First-principles data

As [Pm-3m] / PBEsol / D(EF): 0.410 states/eV per atom / C44: 25.36 GPa
ordered In0.5Ga0.5Bi [R3m] / PBEsol / D(EF): 0.115 states/eV per atom
CaZn5 [F-43m] / PBE+D4 (remark: doubtful) / D(EF): 0.371 states/eV per atom
TiSiTe2 [Pmm2] / rev-vdW-DF2 / D(EF): 0.503 states/eV per atom